When MoBO4 (I4_1/amd, No. 141) is calculated with r²SCAN, the Debye-averaged speed of sound is 5.40 km s⁻¹, the maximum speed of sound in any direction is 11.70 km s⁻¹, the minimum sound velocity over all directions is 2.58 km s⁻¹, the acoustic impedance Z (polycrystal) is 48.5 MRayl and the minimum lattice thermal conductivity at 300 K (Cahill model) is 1.66 W m⁻¹ K⁻¹.
We ran r²SCAN on RbFeO5S (P2_1, No. 4) and found that its Debye-averaged speed of sound is 2.27 km s⁻¹, its maximum speed of sound in any direction is 3.99 km s⁻¹, its minimum sound velocity over all directions is 1.66 km s⁻¹, its acoustic impedance Z (polycrystal) is 10.9 MRayl and its minimum lattice thermal conductivity at 300 K (Cahill model) is 0.61 W m⁻¹ K⁻¹.
When CoNa2O3 (Cmcm, No. 63) is calculated with r²SCAN, the Debye-averaged speed of sound is 3.25 km s⁻¹, the maximum speed of sound in any direction is 6.42 km s⁻¹, the minimum sound velocity over all directions is 2.47 km s⁻¹, the acoustic impedance Z (polycrystal) is 15.1 MRayl and the minimum lattice thermal conductivity at 300 K (Cahill model) is 0.90 W m⁻¹ K⁻¹.
We ran r²SCAN on Ru2NiZrB2 (Cmmm, No. 65) (remark: metallic, and in good metals electrons carry most of the heat) and found that its Debye-averaged speed of sound is 4.27 km s⁻¹, its maximum speed of sound in any direction is 7.22 km s⁻¹, its minimum sound velocity over all directions is 3.39 km s⁻¹, its acoustic impedance Z (polycrystal) is 61.1 MRayl and its minimum lattice thermal conductivity at 300 K (Cahill model) is 1.26 W m⁻¹ K⁻¹.
We ran r2SCAN+rVV10 on KMgInSb2 (I-4m2) and found that its Debye-averaged speed of sound is 1.56 km s⁻¹, its maximum speed of sound in any direction is 3.88 km s⁻¹, its minimum sound velocity over all directions is 0.94 km s⁻¹, its acoustic impedance Z (polycrystal) is 12.9 MRayl and its minimum lattice thermal conductivity at 300 K (Cahill model) is 0.32 W m⁻¹ K⁻¹.
When BaMg4GeAs2 (P4/mmm) is calculated with r2SCAN+rVV10, the Debye-averaged speed of sound is 2.61 km s⁻¹, the maximum speed of sound in any direction is 5.41 km s⁻¹, the minimum sound velocity over all directions is 1.60 km s⁻¹, the acoustic impedance Z (polycrystal) is 17.7 MRayl and the minimum lattice thermal conductivity at 300 K (Cahill model) is 0.59 W m⁻¹ K⁻¹.
We ran r2SCAN+rVV10 on Bi2AgRbSe4 (R-3m, No. 166) and found that its Debye-averaged speed of sound is 1.73 km s⁻¹, its maximum speed of sound in any direction is 3.33 km s⁻¹, its minimum sound velocity over all directions is 1.38 km s⁻¹, its acoustic impedance Z (polycrystal) is 22.1 MRayl and its minimum lattice thermal conductivity at 300 K (Cahill model) is 0.37 W m⁻¹ K⁻¹.
We ran r²SCAN on PaPS (I4/mmm, No. 139) (remark: metallic, and in good metals electrons carry most of the heat) and found that its Debye-averaged speed of sound is 3.11 km s⁻¹, its maximum speed of sound in any direction is 5.04 km s⁻¹, its minimum sound velocity over all directions is 2.64 km s⁻¹, its acoustic impedance Z (polycrystal) is 41.2 MRayl and its minimum lattice thermal conductivity at 300 K (Cahill model) is 0.74 W m⁻¹ K⁻¹.
When argutite (GeO2) is calculated with r²SCAN, the Debye-averaged speed of sound is 5.33 km s⁻¹, the maximum speed of sound in any direction is 9.71 km s⁻¹, the minimum sound velocity over all directions is 3.39 km s⁻¹, the acoustic impedance Z (polycrystal) is 52.9 MRayl and the minimum lattice thermal conductivity at 300 K (Cahill model) is 1.61 W m⁻¹ K⁻¹.
When Eu2CuZnSn2 (P3m1) is calculated with r²SCAN (remark: metallic, and in good metals electrons carry most of the heat), the Debye-averaged speed of sound is 2.19 km s⁻¹, the maximum speed of sound in any direction is 4.07 km s⁻¹, the minimum sound velocity over all directions is 1.36 km s⁻¹, the acoustic impedance Z (polycrystal) is 25.6 MRayl and the minimum lattice thermal conductivity at 300 K (Cahill model) is 0.47 W m⁻¹ K⁻¹.
When NaLiAu2P2 (P-3m1) is calculated with GGA-PBE (remark: metallic, and in good metals electrons carry most of the heat), the Debye-averaged speed of sound is 1.55 km s⁻¹, the maximum speed of sound in any direction is 4.53 km s⁻¹, the minimum sound velocity over all directions is 1.02 km s⁻¹, the acoustic impedance Z (polycrystal) is 21.6 MRayl and the minimum lattice thermal conductivity at 300 K (Cahill model) is 0.45 W m⁻¹ K⁻¹.
When Np2Ce3O10 (R-3m, No. 166) is calculated with r²SCAN, the Debye-averaged speed of sound is 3.19 km s⁻¹, the maximum speed of sound in any direction is 6.55 km s⁻¹, the minimum sound velocity over all directions is 2.37 km s⁻¹, the acoustic impedance Z (polycrystal) is 51.1 MRayl and the minimum lattice thermal conductivity at 300 K (Cahill model) is 1.00 W m⁻¹ K⁻¹.